Calculated properties

At the DFT-PBEsol level, a (11-20)-oriented film of Ge4C (≈7-Å-thick layer, film plane {110} in the underlying cubic frame) shows a work function of 4.61 eV.
According to DFT-HSE06, the (110) surface of Y5PdIn4 [P4/mmm] (5.0 Å film) has a density of states within about 0.2 eV of the Fermi level of 0.682 states/eV per atom.